| compound | symmetry | functional | calculated bandgap energy [eV] |
|---|---|---|---|
| Na4AgCl5 | I4/m | HSE06 | 4.33 |
| Hf3C2O | No. 164 | r²SCAN | 0.00 |